Q: What does PBEsol give for MgZn3S2Se2 (R-3m) (on the lattice of MgCd3S2Se2)?
A: The lowest q = 0 optical phonon frequency ν_opt (minus sign if imaginary) is -95.32 cm⁻¹.

Task: estimate the PBEsol result for Tl2BiOF5 (I4mm).
Answer: lowest q = 0 optical phonon frequency ν_opt (minus sign if imaginary) -43.89 cm⁻¹, direction-averaged optical dielectric constant 3.234 and polarization-averaged long-wavelength refractive index 1.798

Q: What does PBEsol give for Sc₃AgAs₂Se₂ (P4̄m2)?
A: The lowest q = 0 optical phonon frequency ν_opt (minus sign if imaginary) is 18.23 cm⁻¹, the direction-averaged optical dielectric constant is 8.257 and the polarization-averaged long-wavelength refractive index is 2.873.

Q: What does LDA give for Fe₂LaC₂ (I4/mmm) (+4.5% biaxial strain parallel to (001))?
A: The lowest q = 0 optical phonon frequency ν_opt (minus sign if imaginary) is 103.0 cm⁻¹.